Simulation summary

[rSCAN] Al2BP3 (P3m1), biaxially strained by -1.5% in the (0001) plane: computed lowest direct band-gap energy E_dir = 1.673 eV
[HSE] ordered CdS0.5Te0.5 (R3m): lattice constant a = 4.396 Å, lattice constant c = 43.26 Å, volumetric mass density = 5.292 g/cm3, mean nearest-neighbour (NN) spacing = 2.644 Å
[MS1] HgRh2NiC (P4/mmm): computed band gap Eg = 0.00 eV
[SevenNet-l3i5 (machine-learned potential)] Sr2CuO2F2 (I4/mmm): V/N = 14.6 Å³/atom
[r²SCAN] Sr2TaNbO7 (Cm), biaxially strained by -4.5% in the (001) plane: lattice constant a = 6.587 Å, lattice parameter b = 9.848 Å, lattice constant c = 5.978 Å, volumetric mass density = 4.896 g/cm3, mean nearest-neighbour (NN) spacing = 1.958 Å, shortest Sr–neighbor distance in the first coordination shell = 2.379 Å
[TM] titanium triselenide (P21/m), shear strain of +3.6% between the [010] and [100] directions: DOS within ~0.2 eV of EF = 0.112 states/eV per atom
[LDA] ordered Sr0.5Ca0.5I2 (P2/m), biaxially strained by +1% in the (100) plane: computed lowest direct band-gap energy E_dir = 3.462 eV
[r²SCAN] LuSbO4 (C2/m) (remark: without LO-TO splitting): highest Γ-point phonon frequency = 848 cm^-1
[MACE-MPA-0 (machine-learned potential)] ordered AlP0.6As0.4 (Cm): θD from elastic constants = 449.6 K
[GGA-PBEsol] Ru3Zn (P-6m2): elastic tensor component C13 = 138.4 GPa, elastic tensor component C33 = 471.1 GPa, elastic tensor component C44 = 109.8 GPa, Poisson's ratio (Voigt–Reuss–Hill average) = 0.265, vL (polycrystal) = 6.333 km/s, polycrystalline shear wave velocity = 3.582 km/s
[PET-OMat-S (machine-learned potential)] In5N2As3 (I-4m2): V/N = 23.3 Å³/atom
[DD-r²SCANH] SrGe2Br3Cl3 (Cm) (remark: doubtful: the cells may differ in a second way, such as a distortion that only some of them made, so their differences needn't come from the stated change): computed band gap Eg = 4.21 eV
[HSE06+BSE] Cs3RbC4N4 (Fmm2): exciton binding energy (lowest direct state) = 2.987 eV, energy of the lowest optically active exciton = 3.812 eV, refractive index at 589 nm including excitonic effects = 1.582
[r²SCAN] Sn5GeSi3C3 (Cm), biaxially strained by +1% in the (010) plane (remark: without LO-TO splitting): highest Γ-point phonon frequency = 561 cm^-1
[SG4] Ba3Zn3AsP2H3 (R3): computed lowest direct band-gap energy E_dir = 1.372 eV
[LDA] H4SnNCl3 (R3), at a pressure of 4.5 GPa: V/N = 15.6 Å³/atom